First-principles data

Compound; Space group; Functional; Result
SrMnF5; C2/c; r²SCAN+U; volume 16 Å^3/atom
BaLaBiMnO6; P21; r²SCAN+U; "D_calc 7.43 g/cm³; energy relative to competing phases 70 meV/atom"